Calculated properties

Task: estimate the GGA-PBEsol result for the band of the bend of OH bonded to Ta (mixed with the Ta-O stretch of OH bonded to Ta; the 3rd highest in wavenumber of 3 such; one mode per cell) on a-Ta₂O₅ (4.7 OH/nm²) (simulation cell of 1.3 nm²) (remark: such values missed their lab check in r2SCAN+rVV10; one small patch, and a learned potential made the glass; less sure, as it couples to atoms that were held).
Answer: harmonic normal-mode frequency 501 cm-1

Task: estimate the CCSD(T)//ωB97X-D3(BJ) result for the ion-pair process e⁻ + SnH₂(C₂H₄) → [SnH₂]⁻ + [C₂H₄]⁺ + e⁻ (gas phase) (remark: not checked against measurements).
Answer: thermochemical threshold at 0 K 9.80 eV